First-principles data

Formula & Space group & Functional & Result \\
\hline
Sc2CoPtC & P4/mmm & r2SCAN meta-GGA & quadrupole coupling size (Co) 132 MHz; highest NQR line (Co) 28.3 MHz; field gradient Vzz (C) -1.85 ×10²¹ V/m²; field gradient's asymmetry (C) 0.00 \\
GdSI & Pmmn & r2SCAN+rVV10 & quadrupole coupling size (S) 0.607 MHz; highest NQR line (S) 0.343 MHz; field gradient Vzz (I) -10.0 ×10²¹ V/m²; field gradient's asymmetry (I) 0.22; quadrupole coupling size (I) 167 MHz; highest NQR line (I) 49.6 MHz \\